DFT results

When BN (boron nitride) (space group F-43m, #216) (under (111)[11-2] shear, all other stress components relaxed) is calculated with r²SCAN, the B-N bond length (most elongated bond of this type) under a shear strain of 17.5% is 1.628 angstrom, the B-N bond length (most elongated bond of this type) under a shear strain of 21% is 1.643 angstrom, the B-N bond length (most elongated bond of this type) under a shear strain of 24.5% is 1.658 angstrom, the B-N bond length (most elongated bond of this type) under a shear strain of 28% is 1.675 angstrom, the B-N bond length (most elongated bond of this type) under a shear strain of 30.6% is 1.683 angstrom and the B-N bond length (most elongated bond of this type) under a shear strain of 31.5% is 1.702 angstrom.